| crystal | symmetry | case | theory | E_form [eV per atom] | observed |
|---|---|---|---|---|---|
| Ag3Sm2RbSe5 | Cmcm, orthorhombic | - | r²SCAN+rVV10 | -1.31 | - |
| SnMn4Sb3 | P-6m2, hexagonal | - | r2SCAN | -0.18 | - |
| Al3Ni2Gd | P6/mmm, hexagonal | - | r2SCAN | -0.63 | - |
| TiIr2Sn2 | P-3m1 | - | r2SCAN | -0.51 | - |
| In3Ir3U3H2 | P-62m, hexagonal | - | r2SCAN | -0.50 | - |
| rock-salt CsH | - | no spin | r²SCAN+rVV10 | -0.29 | CsH (cubic, Fm-3m): formation enthalpy = -50 kJ/mol, or -0.259 eV/atom |
| Fe2CoBa2O7 | P-42_1m, tetragonal | - | r²SCAN+U | -2.02 | - |
| AlYCa2O5 | Ima2, orthorhombic | - | r2SCAN | -3.40 | - |
| KDyPt4 | F-43m | - | PBE | -0.65 | - |
| TlBiCd2O6 | R3 | - | r2SCAN | -1.06 | - |
| InSr2O3Br | P4/nmm, tetragonal | - | r²SCAN+rVV10 | -2.54 | - |
| ZrNaSe2 | R-3m, rhombohedral | - | HSE06 | -1.47 | - |
| Hf2LiAsSe3 | P-1, triclinic | - | r2SCAN | -1.37 | - |
| P4S5I2 | P1, triclinic | - | r²SCAN+rVV10 | -0.08 | - |
| PtNiCl6 | R-3, rhombohedral | - | PBE | -0.46 | - |
| BaF2 | P4/nmm | - | PBE | -3.82 | BaF2 (Fm-3m): formation enthalpy = -1197 kJ/mol, or -4.137 eV/atom |
| L21 GaVNi2 | - | - | PBE | -0.28 | - |
| Cu2CaTeBr2 | P-3m1, trigonal | - | HSEsol | -1.20 | - |
| Tc2ScU | R-3m, rhombohedral | - | r2SCAN | -0.27 | - |
| Na4MnOF4 | P4/nmm | - | r²SCAN+U | -2.74 | - |
| ReCl2F2 | I4/mmm, tetragonal | - | r²SCAN+rVV10 | -1.44 | - |
| SnMn4K2Te3 | Amm2, orthorhombic | - | r2SCAN | -0.61 | - |
| α-Al2O3 | - | no spin | r2SCAN | -3.31 | Al2O3 (Cr2O3 type, R-3c): formation enthalpy = -1674 kJ/mol (298 K) |
| K3Sb2Cl9 | P321, trigonal | - | r²SCAN+rVV10 | -1.60 | - |
| CoTi2H6 | Fm-3m, cubic | - | r2SCAN | -0.25 | - |
| PbCdF4 | P4/mmm | - | r2SCAN | -2.50 | - |
| TiZrF6 | Fm-3m, cubic | - | r2SCAN | -3.71 | - |
| Hg2SnSe4 | Pmn21 | - | r²SCAN+rVV10 | -0.31 | - |
| Al5Ni4Si | P3m1, trigonal | - | r2SCAN | -0.63 | - |
| Eu2CCl2 | P-3m1 | - | r2SCAN | -1.32 | - |
| MnHgF4 | I4_1md, tetragonal | - | r2SCAN | -2.23 | - |
| V2O3 | Ibca, orthorhombic | - | r²SCAN+U | -2.52 | V2O3 (hexagonal, R-3c): formation enthalpy = -1218.8 kJ/mol (298 K) |